First-principles data

Bi2Ag2O3 [P2] by r2SCAN+rVV10 => volume 17.6 Å³/atom